According to HSE06 on r2SCAN geometries, a Zn atom (bonded to 4 O; 2.60 Å from the defect) at an O vacancy holding one H (charge +1; as H on metal; the missing O was bonded to 2 Ga and 2 Zn; nearest metals Zn at 1.7 Å, Ga at 1.7 Å, Ga at 2.3 Å, Zn at 2.6 Å and Zn at 3.6 Å) in InGaZnO4 in the amorphous phase (remark: such values missed their lab check; a learned potential made the glass) has a nuclear quadrupole coupling constant C_Q of ⁶⁷Zn of 41.5 MHz.
According to HISS, interstitial H in amorphous In-Ga-Zn oxide (In:Ga:Zn = 2:1:3) (Fermi level at the conduction band minimum, against ½H2) (remark: a learned potential made the glass; not checked against measurements; some of its traps are shallow in r2SCAN, and may ionise in a larger cell) has a standard deviation of the formation energy over sites, charge state -1 of 0.40 eV.
According to DD-PBE0, F on O's site in amorphous In-Ga-Zn oxide (In:Ga:Zn = 5:1:6) (at an O site originally bonded to Zn at 2.02 Å, In at 2.14 Å, Zn at 2.24 Å, In at 2.36 Å, Fermi level at the conduction band minimum, against ½F2 and ½O2) (remark: a learned potential made the glass; not checked against measurements; one site in one model; the ion has left its site, so it's more like an interstitial near a neutral vacancy) has an E_form, charge state -1 of -0.28 eV.
According to HSE06 on r2SCAN geometries, an O atom (bonded to 1 In, 1 Ga and 1 Zn; 2.45 Å from the defect) at interstitial H (charge -1; as H on metal; nearest metals Zn at 1.6 Å, In at 2.1 Å, Ga at 2.4 Å, Ga at 3.1 Å and Ga at 3.2 Å) in non-crystalline In–Ga–Zn oxide with [In]:[Ga]:[Zn] = 1:3:2 (remark: such values missed their lab check; a learned potential made the glass; usually not the lowest form at this charge; includes a lasting rearrangement of the glass) has a ¹⁷O quadrupolar coupling constant C_Q of 5.90 MHz.
According to DFT-LDA, rutile-phase TiO2 containing 2 La in place of Ti and 1 vacant O site per 8 formula units (lowest-energy site configuration examined, film of (001) orientation biaxially strained to 0%, P1 space group, axes as in ideal rutile with b ≥ a) (remark: the same calculation in PBEsol on the r2SCAN+rVV10 structure missed its lab check; the rutile cell is partly reconstructed) has an ε_∞,aa of 5.01, an ε_∞ (E ∥ b) of 5.13 and an electronic (ion-clamped) permittivity along c of 5.51.
According to DD-RSH-CAM, nickel in an interstitial position in hexagonal La2O3 [P-3m1] has a d_NN(Ni–O) at q = +4 of 2.05 Å, a d_NN(Ni–O) at q = +2 of 2.20 Å, a d_NN(Ni–O) at q = +1 of 1.96 Å, a d_NN(Ni–O) at q = 0 of 1.75 Å, a d_NN(Ni–O) at q = -1 of 1.82 Å and a d_NN(Ni–O) at q = -2 of 2.20 Å.
According to PBEsol on HSE06 geometries, a technetium substitutional in diamond cubic Si [Fd-3m] (charge 0, spin 1/2, about D2d symmetry, nucleus: Si with 4 Si at 2.36 Å, 7.69 Å from the atom with the most spin, mean of 4 alike) (remark: another electronic state than HSE06's; not a gapped ground state in this method; the isotropic part lacks core polarization) has an isotropic part of the ²⁹Si hyperfine tensor of 0.15 MHz and a ²⁹Si dipolar hyperfine coupling T (A∥ = a_iso + 2T) of 0.23 MHz.
At the HSE06 on r2SCAN geometries level, a Zn atom (bonded to 4 O; 3.86 Å from the defect) at interstitial H (charge +1; as a hydroxyl; nearest metals Zn at 2.2 Å, Ga at 2.5 Å, Ga at 2.8 Å, Zn at 2.8 Å and In at 3.0 Å) in non-crystalline In–Ga–Zn oxide with [In]:[Ga]:[Zn] = 3:1:2 (remark: such values missed their lab check; a learned potential made the glass) shows a nuclear quadrupole coupling constant C_Q of ⁶⁷Zn of -19.6 MHz.
According to RPBE ΔSCF on r2SCAN+rVV10 geometries, a surface W atom (bonded to 10 W, and to Cl of the adsorbate; level with the adsorbate-free surface's top heavy atom; one of 6 alike) beside reacted Cl2 (split into 2 × Cl (on W)) on bare W(110) surface (at a coverage of 0.88/nm²) (remark: its lab check passed, but had no case like this; other products may be lower) has a W 4f7/2 binding energy (referenced to the Fermi level, calibrated to one measured line) of 31.26 eV and a W 4f7/2 chemical shift referenced to the substrate's own W 4f7/2 line of -0.13 eV.
According to PBEsol on r2SCAN geometries, Ru migration by the vacancy mechanism in HfB2 [P6/mmm] (on Hf's site, paired with a vacancy of Hf) (remark: not checked against measurements; may not be converged with the cell's size) has an E_b(solute–vacancy), with E_b > 0 for attraction of 0.65 eV.
At the LAK on r2SCAN geometries level, an O atom (bonded to 3 Ga at 1.80 to 2.04 Å) in amorphous gallium-zinc oxide (2:1 Ga:Zn) (defect-free, melt-quenched sample 2) (remark: such values missed their lab check; a learned potential made the glass) shows a ¹⁷O quadrupolar coupling constant C_Q of 4.42 MHz.
At the r2SCAN+rVV10 level, the reaction SiH4(g) → SiH3* + H* (dissociative adsorption) at the two atoms of one dimer (bare Ge and bare Ge) on Cl-terminated Ge(001)-(2×1) except at the reaction site (2.56 nm² slab cell) (remark: the adsorbed state is at another site) shows a zero-point vibrational contribution to the activation energy out of the adsorbed precursor state of -0.08 eV and a zero-point correction to E_ads before reaction of 0.06 eV.
According to scalar-relativistic r2SCAN, the Hf + Bi system (two neutral atoms in free space) (lowest of the calculated electronic states) has an energy difference ΔE between the second-lowest and lowest electronic configurations found at a separation of 0.45 Å of 0.74 eV, an energy difference ΔE between the second-lowest and lowest electronic configurations found at a separation of 0.5 Å of 0.28 eV, an energy difference ΔE between the second-lowest and lowest electronic configurations found at a separation of 0.6 Å of 0.21 eV, an energy difference ΔE between the second-lowest and lowest electronic configurations found at a separation of 0.7 Å of 0.63 eV, an energy difference ΔE between the second-lowest and lowest electronic configurations found at a separation of 0.8 Å of 0.93 eV and an energy difference ΔE between the second-lowest and lowest electronic configurations found at a separation of 1 Å of 0.37 eV.
At the scalar-relativistic r2SCAN level, the Sc + Tc system (two neutral atoms in free space) (lowest electronic state found, relative to the separated-atom limit) (remark: not checked against measurements) shows an interaction energy ΔE_int at 0.25 Å of 9419.5 eV, an interaction energy ΔE_int at 0.3 Å of 6270.7 eV, an interaction energy ΔE_int at 0.35 Å of 4245.1 eV, an interaction energy ΔE_int at 0.4 Å of 2944.4 eV, an interaction energy ΔE_int at 0.45 Å of 2114.8 eV and an interaction energy ΔE_int at 0.5 Å of 1556.4 eV.
According to HSEsol, aluminum incorporated on the germanium sublattice in α-quartz GeO2 (most stable geometry for each charge state) (remark: the supercell may bias an open shell's anisotropy; not checked against measurements) has a lowest eigenvalue of the elastic dipole tensor in charge state +1, with the Fermi level at the VBM (positive for lattice expansion) of -0.3 eV, a middle eigenvalue of the elastic dipole tensor, charge state +1, E_F at the valence band maximum (positive for lattice expansion) of 0.2 eV and a largest eigenvalue of the defect force-dipole tensor at charge +1, with the Fermi level at the valence band edge (positive when the defect expands the lattice) of 2.5 eV.
At the DFT-LDA level, polar o-phase (Pca21) Hf0.5Zr0.5O2 containing uncompensated O vacancies at a site concentration of 3.12% ((001) film, 0% biaxial strain, Hf16Zr16O62 SQS cell, single domain, axis 1 = long axis, axis 3 ∥ P (fluorite reference)) (remark: not checked against measurements) shows a piezoelectric modulus d33,f of a laterally clamped film along the surface normal of -5.76 pm/V.
According to ωB97M(2) with measured sublimation enthalpies and rev-vdW-DF2's formation energy of the solid, the gas-to-solid reaction forming one TiSi2(s) from TiBr4(g) and 2 Si2H6(g), with 2 SiBr2(g) and 6 H2(g) as by-products (remark: the same calculation in ωB97M-V missed its lab check) has a 298 K reaction enthalpy of 1.83 eV.
According to HSE06 hybrid DFT, a vacancy of Sr in tetragonal SrTiO3 [I4/mcm] (charge -1, spin 1/2, about C1 symmetry, nucleus: Sr with 12 O at 2.63 to 2.88 Å, 2.78 Å from the atom with the most spin) (remark: this charge is never the stable one; some of the distortion may be the host's own) has a C_Q(⁸⁷Sr) of 5.43 MHz, a η_EFG of 0.15, an atomic spin population (Voronoi partitioning) of -0.003 electrons, a s contribution to the site's PAW-sphere spin magnetisation of -0.001 electrons and an integrated d spin density inside the atomic PAW sphere of -0.002 electrons.
According to RPBE//r2SCAN+rVV10, the etch step *CuF + *F → CuF2(g) (the Cu is an adatom, and takes F from the terrace) on Cu(111) with a terrace F density of 4.6 per nm² (lateral cell area of 0.88 nm²) (remark: not checked against measurements; the open-shell product is less sure) has a largest cumulative energy rise from any state to a later one on the reaction and desorption pathway of 1.82 eV.
At the rev-vdW-DF2 level, NO adsorbed on Si-terminated IrSi(011) (axes b < a < c) (remark: this method missed its lab check on binding energies) shows a Gibbs free energy change on adsorption (harmonic) at 200 °C and 10 Pa of -0.33 eV, a Gibbs free energy change on adsorption (harmonic) at 300 °C and 10 Pa of -0.07 eV and a Gibbs free energy change on adsorption (harmonic) at 400 °C and 10 Pa of 0.18 eV.
At the rev-vdW-DF2 level, Al(CH3)3 on Al-terminated RuAl(100) with 22.3 Ru atoms per nm² preadsorbed (simulation cell of 1.07 nm² in the surface plane) (remark: the program warned about an electronic state; an adsorbed state may be short-lived; it may split as it lands; the layer is metastable) shows a net charge of the adsorbed species by Bader analysis of 0.70 e, a change in surface work function after adsorption of -0.84 eV and a maximum harmonic vibrational wavenumber of the adsorbate of 3021 1/cm.
According to HSE06 hybrid DFT, a near-interface O vacancy with N incorporated in an amorphous Al2O3/bixbyite In2O3(001) stack (7.3 Å away from interface 1, within the bixbyite In2O3) (remark: one site in one model; this method missed its lab check) has an E(+2/0) − E_V in bixbyite In2O3 of 1.59 eV and an E(0/-1) − E_V in bixbyite In2O3 of 1.88 eV.
At the r2SCAN on r2SCAN+rVV10 geometries level, a slab model of the orthorhombic Pca21 ZrO2 (011) surface (free-standing, 8 cation layers) (polar axis [001], (1×2) surface cell of 76 Å² with 3 × (F⁻ adsorbed on the P+ surface, F substituted for O on the P− surface)) (remark: not checked against measurements) shows an E_rel of the parent crystal (reference: bulk monoclinic P21/c) of 50.0 meV per cation.
According to r2SCAN meta-GGA, Te on N's site at the I2 stacking fault on (0001) in InN [P63mc] (charge +1) has a tellurium Bader net charge at the nearest site to the fault plane of -0.72 e, a nearest-neighbour distance of Te at the site closest to the fault plane of 2.681 Å, a Bader charge of Te far from the fault of -0.74 e and a distance between Te and its closest neighboring atom, far from the fault of 2.685 Å.